First-principles data

crystal; space group; system; method; surface energy γ [J/m²]
C1 Re2 Ta3 (1 1 0); P4132; -; r2SCAN meta-GGA; 2.93
La1 Lu1 O3 (11-20); R-3; -; r2SCAN meta-GGA; 1.06
Ba5NiPd3Zn; Cmc21; (021) surface, no spin; r2SCAN meta-GGA; 0.39
Al1 As1 S1 Zn1 (11-20); R3m; -; r2SCAN+rVV10; 0.79